Simulation summary

orthorhombic SiS2 (+0.8% biaxial strain in the (001) plane) was studied in r2SCAN+D4, where its hole mass (harmonic mean over directions) equals 1.656 m_e, its energy relative to the unstrained cell equals 0.227 meV/atom and its mean in-plane stress, positive in tension equals 0.179 GPa. HfTi3O8 (Cmmm) was studied in GFN1-xTB (tight binding), where its hole mass (harmonic mean over directions) equals 0.804 m_e. A two-dimensional (2D) nanosheet of In6Se5S was studied in SCAN (remark: doubtful), where its hole mass (harmonic mean over directions) equals 6.004 m_e. orthorhombic Ta2O5 (#65) (+1.2% biaxial strain in the (010) plane) was studied in DFT (PBEsol), where its hole mass (harmonic mean over directions) equals 2.232 m_e, its energy relative to the unstrained cell equals 6.081 meV/atom and its mean in-plane stress, positive in tension equals 6.054 GPa. Within GFN1-xTB (tight binding), tetragonal ordered Sn0.1Si0.4Ge0.5 (#82) (-0.8% uniaxial strain along [001]) is found to have a hole mass (harmonic mean over directions) of 0.169 m_e, an energy relative to the unstrained cell of 0.343 meV/atom and a uniaxial stress, positive in tension of -0.566 GPa. Within rev-vdW-DF2, tetragonal TeBr2 (#136) (at 1 GPa) is found to have a hole mass (harmonic mean over directions) of 0.374 m_e. monoclinic ordered Zn0.5Cd0.5In2Se4 (#5) was studied in DFT (PBEsol), where its hole mass (harmonic mean over directions) equals 0.231 m_e. Within rVV10, orthorhombic ordered W0.75Mo0.25Se2 (#44) (+1.5% uniaxial strain along [001]) is found to have a hole mass (harmonic mean over directions) of 0.896 m_e, an energy relative to the unstrained cell of 2.327 meV/atom and a uniaxial stress, positive in tension of 2.309 GPa. monoclinic Li2Na3Ag3Se4 (#8) was studied in DFT (PBE) (remark: doubtful), where its hole mass (harmonic mean over directions) equals 0.424 m_e. Within PBE+D3, orthorhombic ZnGeN2 (Pna21) (+2% biaxial strain in the (001) plane) is found to have a hole mass (harmonic mean over directions) of 0.396 m_e, an energy relative to the unstrained cell of 10.23 meV/atom and a mean in-plane stress, positive in tension of 6.770 GPa. Within DFT (PBEsol), tetragonal Cs2K3NaO2Te (#115) (remark: doubtful: the gap is so narrow that the bands may be inverted) is found to have a hole mass (harmonic mean over directions) of 0.952 m_e. Within GLLB-SC, trigonal ordered Ga0.125Al0.875N (#156) is found to have a hole mass (harmonic mean over directions) of 0.970 m_e. hexagonal CuInS2 (#194) was studied in PBEsol+U, where its hole mass (harmonic mean over directions) equals 0.682 m_e, its shear modulus (Hill average) equals 10.93 GPa, its Young's modulus (Hill average) equals 31.12 GPa, its elastic constant C11 equals 82.83 GPa and its elastic constant C12 equals 38.07 GPa. Measurements on CuInS2 (roquesite, I-42d) find a hole mass of 1.3 m_e (Hall effect). tetragonal PbSrTi2O6 (#99) was studied in PBE+U (remark: doubtful), where its hole mass (harmonic mean over directions) equals 1.496 m_e. rhombohedral YGa4N5 (#166) was studied in DFT (PBEsol) (remark: doubtful), where its hole mass (harmonic mean over directions) equals 0.930 m_e. Within r2SCAN meta-GGA, SnO2 (P42/nmc) is found to have a hole mass (harmonic mean over directions) of 1.079 m_e.